Computed values

Formula  System  Functional  Remark  Result
a-HfO₂ with a surface OH coverage of 6.7 per nm²  reaction O-H* + Hf(OiPr)4 → O-Hf(OiPr)3* + iPrOH (Hf(OiPr)4 = tetraisopropoxohafnium) at a full inhibitor layer of bis(dimethylamino)dimethylsilane (bound by SiMe2(NMe2)2 + H* → SiC4H12N* + C2H7N; 1.7 per nm²), less one molecule per cell,, 1.19 nm² cell, gas at 10 Pa  transition-state theory on HSE06-D3(BJ)//r2SCAN+rVV10  not checked against measurements; crowded by its periodic images; one patch of a glass that a learned potential made; with estimated vibrations  Arrhenius activation energy for reaction from the adsorbed state (250 °C) 0.33 eV; lg(k/s⁻¹) for the reaction starting from the adsorbed state, 250 °C 10.0
methylated amorphous SiO2 (a model of SiOCH), with 2.8 Si-CH3 and 1.4 OH per nm², carrying the product of O-H* + Ru(EtCp)(NC4H4) → O-Ru(EtCp)* + pyrrole  H2 adsorbed, 1.45 nm² cell  HSE06-D3(BJ)//r2SCAN+rVV10  not checked against measurements; one patch of a glass that a learned potential made; the reference surface relaxed to a lower form; the slab may have a lower form  energy change on adsorption of the intact molecule (negative if bound) -0.60 eV
bare (100) face of TiN  reaction MoO2Cl2 → MoO2Cl* + Cl* at a full inhibitor layer of p-toluidine (bound by toluidine → C7H8N* + ½ H2; 5.6 per nm²), 1.78 nm² cell  optB88-vdW//r2SCAN+rVV10  not checked against measurements; from a constrained structure, not a true saddle; the inhibitors move aside, over an unknown barrier  TS energy relative to separated reactants 3.58 eV; reaction barrier from the adsorbed state 4.17 eV; shift of the transition-state energy by the inhibitor, inhibited less uninhibited surface, each at its best site 7.07 eV